InSbTe3 in P2/m, #10; LDA (VWN) (remark: doubtful: it includes the strain energy of another functional's geometry); mixing enthalpy with respect to R-3m In2Te3 and R-3m Sb2Te3 -0.311 meV per atom